| formula | space group | functional | result |
|---|---|---|---|
| Ti8GaSb2 | C2/m | DFT-r2SCAN | number of 5s electrons per antimony atom in filled states 1.5; band center ε_5s − EF of occupied Sb states -10.40 eV; number of 5p electrons per antimony atom in filled states 3.8; band center ε_5p − EF of occupied Sb states -3.80 eV |
| Cu1 Li3 Np2 Se6 | #12 | DFT-HSE06 | calculated Eg (direct) 1.57 eV |
| CsAgCdTe2 | I-4m2 | r2SCAN+rVV10 | first-neighbor distance r(Ag–Te) 2.89 Å; first-neighbor distance r(Cd–Te) 2.89 Å; first-neighbor distance r(Cs–Te) 3.90 Å |
| Ag4CuF7 | P-1 | r2SCAN+U | first-neighbor distance r(Cu–F) 1.87 Å; first-neighbor distance r(Ag–F) 2.12 Å |
| Cl3 I4 Nb3 Te1 | #156 | r2SCAN+rVV10 | energy separation ΔE to the next valence band 0.00 eV |
| Ni2RhPt | I4/mmm | DFT-r2SCAN | absorptive part of the interband relative permittivity at 0.5 eV 84; absorptive part of the interband relative permittivity at 0.75 eV 55; absorptive part of the interband relative permittivity at 1 eV 44; absorptive part of the interband relative permittivity at 1.25 eV 42; absorptive part of the interband relative permittivity at 1.5 eV 36; absorptive part of the interband relative permittivity at 2 eV 25 |
| Fe4 Ge4 Sc1 Zr2 | #71 | DFT-r2SCAN | mass density 7.10 g/cm³ |
| Mg1 Ni3 Sn2 | #191 | DFT-r2SCAN | C_abs/V of a small sphere in water (400–700 nm) 21 μm²/μm³; C_abs/V of a small sphere in water (700–1350 nm) 5.6 μm²/μm³ |
| Bi2 K3 Se6 Y1 | #12 | r2SCAN+rVV10 | number of 4p electrons per selenium atom in filled states 4.9; selenium 4p band centre (filled states only, valence band top at zero) -1.54 eV |
| Au3 Zn5 | #65 | DFT-r2SCAN | real part ε1 of the complex permittivity for 633 nm light -23; absorptive part ε2 of the complex permittivity for 633 nm light 16 |
| ordered Ba₀.₅Ca₀.₅AgBi | #164 | r2SCAN+rVV10 | barium electric field gradient (Vzz) 0.35 ×10²¹ V/m²; η of the EFG at Ba 0.00; unsigned quadrupole coupling constant (QCC) of Ba 2.00 MHz; frequency of the uppermost Ba NQR line 0.999 MHz; calcium electric field gradient (Vzz) 0.47 ×10²¹ V/m²; η of the EFG at Ca 0.00 |
| Bi2Cu5B4O14 | P-1 | r2SCAN shifted to the HSE06 gap | static refractive index n(0) 1.94; high-frequency dielectric constant 3.77; optical constant n at 589 nm 2.00; long-wavelength birefringence 0.163; optical birefringence at 589 nm 0.188; νd 22 |
| Au1 Bi2 Sm1 | #129 | r2SCAN+rVV10 | DOS at EF with SOC 0.33 per eV per atom |
| Au4 Ba1 In4 | #137 | DFT-r2SCAN | formation enthalpy -0.50 eV atom⁻¹ |
| Rh4 Si1 Zn3 | #166 | DFT-r2SCAN | absorptive part of the interband relative permittivity at 0.5 eV 29; absorptive part of the interband relative permittivity at 0.75 eV 16; absorptive part of the interband relative permittivity at 1 eV 16; absorptive part of the interband relative permittivity at 1.25 eV 17; absorptive part of the interband relative permittivity at 1.5 eV 17; absorptive part of the interband relative permittivity at 2 eV 16 |
| Au2 Mn1 Rh1 | #119 | DFT-r2SCAN | abs(m_spin) on Mn (SOC) 4.16 μB |